tetragonal Y₅LiIn₄ (space group P4/mmm) (+2.4% uniaxial strain along [100]) was studied in r2SCAN, where its density of states within about 0.2 eV of the Fermi level equals 0.694 states/eV per atom, its energy relative to the unstrained cell equals -0.223 meV/atom and its uniaxial stress, positive in tension equals 0.079 GPa.